Simulation summary

ScZrRh2 (space group P4/mmm) by r2SCAN+SOC -> mean density of states in a window of roughly ±0.4 eV centred on EF 0.710 states/eV per atom
Au4Ge3MgSr2 (space group C222, #21) by DFT-HSE06 -> mean density of states in a window of roughly ±0.4 eV centred on EF 0.341 states/eV per atom
La2Ir2RhHg (space group C2/m) by DFT-PBEsol -> mean density of states in a window of roughly ±0.4 eV centred on EF 0.701 states/eV per atom, frequency of the highest optical mode at Γ in the computed cell 227.6 1/cm, mixing energy relative to La2Rh3Hg and La2Ir3Hg in the R-3m structure -2.047 meV/atom
Ti4PdCo (space group P2/m) by DFT-PBEsol (remark: doubtful: it relaxed to a cell whose proportions differ from the given one's by over 8%) -> mean density of states in a window of roughly ±0.4 eV centred on EF 0.832 states/eV per atom